When VHSeS (R3m) is calculated with r2SCAN+rVV10, the m* of holes parallel to the (001) plane is 1.7 m0 and the m_h* (∥ c) is 0.95 m0.

When barium bromide iodide (Pnma) is calculated with r2SCAN+rVV10, the m_h* (∥ c) is 0.81 m0, the hole effective mass along b is 1.7 m0 and the hole eff. mass (a direction) is 3.0 m0.

We ran r2SCAN meta-GGA on Rb₂KReO₄ (I4̄) and found that its m* of holes parallel to the (001) plane is 16 m0 and its m_h* (∥ c) is 3.2 m0.

We ran r2SCAN+rVV10 on NpBr2Cl3 (Imm2) and found that its hole effective mass along b is 4.8 m0 and its hole eff. mass (a direction) is 22 m0.

When ordered PbI₀.₇₅Br₁.₂₅ (P3m1) is calculated with r2SCAN+rVV10, the m* of holes parallel to the (001) plane is 3.5 m0 and the m_h* (∥ c) is 19 m0.

We ran r2SCAN+rVV10 on α-Hf(HPO₄)₂·H₂O and found that its hole effective mass along b is 3.5 m0.

When GaBr₂F (Pnna) is calculated with r2SCAN+rVV10, the hole eff. mass (a direction) is 1.7 m0, the hole effective mass along b is 2.6 m0 and the m_h* (∥ c) is 6.3 m0.

We ran r2SCAN+U on MnVO₃-I and found that its effective mass of holes in a direction inclined at 15° to [101̄] is 6.1 m0, its hole mass 20° off the (010) normal is 15 m0 and its effective mass of holes in a direction inclined at 15° to [101] is 26 m0.

When CsMnS₂ (C2/m) is calculated with r2SCAN+rVV10, the hole effective mass along b is 1.1 m0 and the m_h* (∥ c) is 17 m0.

When lanthanum monosilicate (C2/c) is calculated with r2SCAN meta-GGA, the hole eff. mass (a direction) is 2.8 m0, the hole effective mass along b is 12 m0 and the out-of-plane hole effective mass (⊥ ab) is 13 m0.

We ran r2SCAN meta-GGA on Na₃Sc₂SbS₆ (C2/m) and found that its hole band mass in a direction inclined at 2° to [100] is 0.83 m0, its hole effective mass along b is 1.2 m0 and its hole mass 2° off the ab-plane normal is 6.5 m0.

When LiAgP₂ (Cc) is calculated with r2SCAN meta-GGA, the m* of holes at 20° from the c-axis is 0.30 m0, the hole effective mass along b is 1.1 m0 and the hole effective mass at 20° from the normal to the bc plane is 3.5 m0.

We ran r2SCAN meta-GGA on Li₂GeSe₃ (Cc) and found that its m* of holes at 11° from the c-axis is 0.38 m0, its hole effective mass at 11° from the normal to the bc plane is 2.4 m0 and its hole effective mass along b is 5.0 m0.

We ran r2SCAN+rVV10 on C₁₆H₁₃NO₄S (P1̄) and found that its effective mass of holes at 9° to the b-axis is 4.6 m0, its hole mass 9° off the ab-plane normal is 10 m0 and its m_h* normal to the bc plane is 48 m0.

When K₂YPuTe₄ (P2/m) is calculated with r2SCAN+rVV10, the hole effective mass along b is 0.30 m0, the hole band mass in a direction inclined at 4° to [100] is 0.97 m0 and the hole mass 4° off the ab-plane normal is 3.9 m0.

When NiFe5(PO4)6 (P1) is calculated with r2SCAN+U, the effective mass of holes in a direction inclined at 8° to [101̄] is 11 m0, the hole mass 8° off the (010) normal is 14 m0 and the effective mass of holes in a direction inclined at 10° to [101] is 25 m0.

When Sn₂GeS₄ (P2₁/m) is calculated with r2SCAN+rVV10, the hole mass 17° off the ab-plane normal is 0.41 m0, the hole band mass in a direction inclined at 17° to [100] is 0.52 m0 and the hole effective mass along b is 1.5 m0.

When ThMgAsN (R3̄m) is calculated with r2SCAN meta-GGA, the m* of holes parallel to the (001) plane is 1.2 m0 and the m_h* (∥ c) is 2.4 m0.

When DyHCl₂ (P6₃/mmc) is calculated with r2SCAN+rVV10, the m* of holes parallel to the (001) plane is 2.0 m0 and the m_h* (∥ c) is 1.2 m0.

When Ba3U2P2O5 (I4/mmm) is calculated with r2SCAN meta-GGA, the m* of holes parallel to the (001) plane is 0.47 m0.

When RuSbO₄ (P2₁/c) is calculated with r2SCAN meta-GGA, the m* of holes at 7° from the c-axis is 3.0 m0, the hole effective mass at 7° from the normal to the bc plane is 6.0 m0 and the hole effective mass along b is 10 m0.

We ran r2SCAN meta-GGA on RbNa₂PtF₈ (P2/m) and found that its hole eff. mass (a direction) is 4.5 m0, its m_h* (∥ c) is 14 m0 and its hole effective mass along b is 37 m0.

We ran r2SCAN+U on Sr₂FeO₃ (Immm) and found that its hole effective mass along b is 0.67 m0 and its m_h* (∥ c) is 6.0 m0.

When C₁₂H₈Cl₅NO (P1̄) is calculated with r2SCAN+rVV10, the hole eff. mass (a direction) is 2.7 m0 and the effective mass of holes in a direction inclined at 9° to [111] is 11 m0.

We ran r2SCAN+rVV10 on baria (P6₃/mmc) and found that its m* of holes parallel to the (001) plane is 1.7 m0 and its m_h* (∥ c) is 1.1 m0.

We ran r2SCAN+rVV10 on RbNaAg₂Se₂ (P3̄m1) and found that its m* of holes parallel to the (001) plane is 0.31 m0 and its m_h* (∥ c) is 4.8 m0.

When Tl₂OsO₂F₄ (C2/m) is calculated with r2SCAN meta-GGA, the hole band mass in a direction inclined at 11° to [100] is 8.7 m0, the hole effective mass along b is 9.9 m0 and the hole mass 11° off the ab-plane normal is 31 m0.

When Ca₃BN₃ (P6₃/m) is calculated with r2SCAN meta-GGA, the m* of holes parallel to the (001) plane is 3.2 m0 and the m_h* (∥ c) is 2.7 m0.

We ran r2SCAN meta-GGA on potassium orthogermanate (P1̄) and found that its effective mass of holes at 6° to the b-axis is 6.1 m0, its hole effective mass at 7° from the normal to the bc plane is 11 m0 and its hole mass 6° off the ab-plane normal is 26 m0.

We ran r2SCAN+rVV10 on C₅H₉GdN₂O₈ (C222₁) and found that its m_h* (∥ c) is 4.5 m0, its hole effective mass along b is 19 m0 and its hole eff. mass (a direction) is 27 m0.

We ran r2SCAN meta-GGA on SrCa₂WO₆ (R3) and found that its m* of holes parallel to the (001) plane is 11 m0 and its m_h* (∥ c) is 13 m0.

We ran r2SCAN+rVV10 on Cs2NiP2 (Cmcm) and found that its m_h* (∥ c) is 0.80 m0 and its hole eff. mass (a direction) is 17 m0.